Computed values

| Formula | Symmetry | Case | Theory | Remark | Q (V_Ru mechanism, equilibrium, Ru-rich, from the most stable site) [eV] | Activation energy for Al-vacancy-mediated diffusion at equilibrium under Ru-rich conditions, referenced to the most stable site [eV] | Activation energy for Ru-vacancy-mediated diffusion at equilibrium under Al-rich conditions, referenced to the most stable site [eV] | Q (V_Al mechanism, equilibrium, Al-rich, from the most stable site) [eV] |
|---|---|---|---|---|---|---|---|---|
| RuAl | #221 | solute Ta atoms, element-rich limits at μ<sub>i</sub> = μ<sub>i</sub>(pure element) or where a vacancy formation energy reaches zero, other compounds neglected | optB86b-vdW on r²SCAN geometries | the same calculation in r2SCAN missed its lab check; this route is in doubt | 6.03 | 6.39 | 2.44 | 7.83 |